Calculated properties

Compound & System & Theory & Remark & Reaction threshold energy from thermochemistry at 0 K [eV] \\
\hline
ion-pair production in the gas phase (e + ZrH2Cl2 → ZrH2Cl⁺ + Cl⁻ + e) & - & PBE0-D3(BJ)//ωB97X-D3(BJ) & not checked against measurements & 9.13 \\
formation of the Ge(SH)2⁺/SH⁻ ion pair in electron collisions with free Ge(SH)3 molecules & - & ωB97M-V//ωB97X-D3(BJ) & not checked against measurements & 7.98 \\
dissociative attachment of a free electron to SiH(SiH3)2 (gas phase, products Si(SiH3)2⁻ and H) & - & r2SCAN-D4//ωB97X-D3(BJ) & not checked against measurements & 0.99 \\
the gas-phase dissociative electron attachment e⁻ + AlOBr → AlBr⁻ + O & - & ωB97M-V//ωB97X-D3(BJ) & not checked against measurements & 4.06 \\
electron-attachment-induced cleavage of vapor-phase HfCl2(NH3) into neutral HfCl(NH3) and the atomic chlorine anion & - & ωB97M-V//ωB97X-D3(BJ) & not checked against measurements; spin-contaminated & 1.37 \\
gas-phase dissociative ionization e⁻ + Rh(acac)(C2H4) → Rh(C2H4) + acac⁺ (rearranged) + 2 e⁻ & acac: acetylacetonato & ωB97M-V//ωB97X-D3(BJ) & not checked against measurements & 11.65 \\
the gas-phase dissociative electron attachment e⁻ + Ti(MeCp)I3 → Ti(MeCp)I2⁻ + I & - & ωB97M-V//ωB97X-D3(BJ) & not checked against measurements; far from the other functionals & -0.12 \\
dissociative ionization of gas-phase SOCl2 by electron impact to give SOCl⁺ + Cl + 2e⁻ & - & ωB97M-V//ωB97X-D3(BJ) & not checked against measurements & 11.67 \\
gas-phase ion-pair formation e⁻ + Hf(MeCp)2Me → Hf(MeCp)2⁺ + CH3⁻ + e⁻ & - & r2SCAN-D4//ωB97X-D3(BJ) & not checked against measurements & 8.40 \\
gas-phase dissociative ionization e⁻ + SiMe2(SiH3) → SiMe(SiH3)⁺ + CH3 + 2 e⁻ & - & ωB97M-V//ωB97X-D3(BJ) & not checked against measurements & 10.41 \\
OCH2CF3⁺ (rearranged structure) + SiCl3⁻ ion-pair channel of electron collisions with SiCl3(OCH2CF3) in the gas phase & - & B2GP-PLYP-D3(BJ)//ωB97X-D3(BJ) & not checked against measurements & 9.97 \\
ion-pair production in the gas phase (e + RuOF4 → RuOF3⁺ + F⁻ + e) & - & CCSD(T)//ωB97X-D3(BJ) & not checked against measurements; some of this molecule's thresholds have a large triples correction & 10.59 \\
gas-phase ion-pair formation e⁻ + AlMe2(SMe) → AlMe(SMe)⁺ + CH3⁻ + e⁻ & - & r2SCAN-D4//ωB97X-D3(BJ) & not checked against measurements & 9.95 \\
gas-phase dissociative ionization e⁻ + InMe2(NEtMe) → InMe(NEtMe)⁺ + CH3 + 2 e⁻ & - & ωB97M-V//ωB97X-D3(BJ) & not checked against measurements & 8.64 \\
the gas-phase ion-pair formation e⁻ + AlMeCl2 → AlCl2⁻ + CH3⁺ + e⁻ & - & B2GP-PLYP-D3(BJ)//ωB97X-D3(BJ) & not checked against measurements & 11.02 \\
gas-phase dissociative ionization e⁻ + BMe(AsH3) → BMe⁺ + AsH3 + 2 e⁻ & - & PBE0-D3(BJ)//ωB97X-D3(BJ) & not checked against measurements; a ground state's spin is unsure & 8.70 \\